| crystal | case | theory | largest Cl–Ge–P bond angle [°] |
|---|---|---|---|
| gaseous GeCl4(PMe3) | name: tetrachloro(trimethylphosphine)germanium | ωB97X-D3(BJ) | 180 |